compound & space group & theory & result \\
\hline
Ba$_{2}$Mg$_{4}$Zn$_{3}$Ga & P$\bar{4}$m2 & DFT-r2SCAN & average net Bader charge per Ba atom 1.17 e; average net Bader charge per Mg atom 1.22 e; average net Bader charge per Zn atom -1.83 e; average net Bader charge per Ga atom -1.74 e \\
CuMgAuO$_{4}$ & Imma & r2SCAN+U & average net Bader charge per Cu atom 1.29 e; average net Bader charge per Mg atom 1.76 e; average net Bader charge per Au atom 1.21 e; average net Bader charge per O atom -1.06 e \\
Na$_{2}$LiP$_{3}$O$_{9}$·4H$_{2}$O & P$\bar{1}$ & DFT-r2SCAN & average net Bader charge per Na atom 0.90 e; average net Bader charge per Li atom 0.91 e; average net Bader charge per H atom 0.62 e; average net Bader charge per P atom 3.85 e; average net Bader charge per O atom -1.48 e \\
La$_{2}$Ag$_{3}$GaAl$_{4}$ & P$\bar{4}$m2 & DFT-r2SCAN & average net Bader charge per La atom 1.49 e; average net Bader charge per Ag atom -1.86 e; average net Bader charge per Ga atom -1.14 e; average net Bader charge per Al atom 0.94 e \\
SrYNi2As2 & P-3m1 & DFT-r2SCAN & average net Bader charge per Sr atom 1.39 e; average net Bader charge per Y atom 1.78 e; average net Bader charge per Ni atom -0.41 e; average net Bader charge per As atom -1.17 e \\
ordered Ca$_{2}$Mg$_{0.5}$Zn$_{0.5}$ & P4/mmm & DFT-r2SCAN & average net Bader charge per Ca atom 1.09 e; average net Bader charge per Mg atom -2.21 e; average net Bader charge per Zn atom -2.14 e \\
C11H10BrF3N2O3S & P-1 & r2SCAN+rVV10 & average net Bader charge per C atom 0.34 e; average net Bader charge per H atom 0.13 e; average net Bader charge per O atom -1.40 e; average net Bader charge per N atom -1.28 e; average net Bader charge per S atom 3.52 e; average net Bader charge per Br atom 0.27 e \\
YAgTeS & P21 & r2SCAN+rVV10 & average net Bader charge per Ag atom 0.21 e; average net Bader charge per Y atom 1.96 e; average net Bader charge per Te atom -0.94 e; average net Bader charge per S atom -1.23 e \\
LaIrAl2 & Cmcm & DFT-r2SCAN & average net Bader charge per La atom 1.42 e; average net Bader charge per Ir atom -4.02 e; average net Bader charge per Al atom 1.30 e \\
NaScCrCl6 & C2/c & r2SCAN+U+rVV10 & average net Bader charge per Na atom 0.89 e; average net Bader charge per Sc atom 2.02 e; average net Bader charge per Cr atom 1.40 e; average net Bader charge per Cl atom -0.72 e \\
Mg$_{2}$Ag$_{5}$Ga$_{5}$ & C2/m & DFT-r2SCAN & average net Bader charge per Mg atom 1.58 e; average net Bader charge per Ag atom -0.41 e; average net Bader charge per Ga atom -0.22 e \\
SrBi2O3(TeO3) & R3 & DFT-r2SCAN & average net Bader charge per Sr atom 1.65 e; average net Bader charge per Bi atom 1.89 e; average net Bader charge per Te atom 2.33 e; average net Bader charge per O atom -1.29 e \\
Hf2ZrPd3 & P4/mmm & DFT-r2SCAN & average net Bader charge per Hf atom 1.64 e; average net Bader charge per Zr atom 1.38 e; average net Bader charge per Pd atom -1.56 e \\
Cs$_{2}$RbPaS$_{4}$ & P2/m & r2SCAN+rVV10 & average net Bader charge per Cs atom 0.80 e; average net Bader charge per Rb atom 0.79 e; average net Bader charge per Pa atom 2.35 e; average net Bader charge per S atom -1.18 e \\
FeSeCl7 & P1 & r2SCAN+U+rVV10 & average net Bader charge per Fe atom 1.61 e; average net Bader charge per Se atom 1.35 e; average net Bader charge per Cl atom -0.42 e \\
Bi$_{2}$NiHfO$_{6}$ & P2$_{1}$/c & r2SCAN+U & average net Bader charge per Bi atom 1.94 e; average net Bader charge per Ni atom 1.35 e; average net Bader charge per Hf atom 2.66 e; average net Bader charge per O atom -1.31 e \\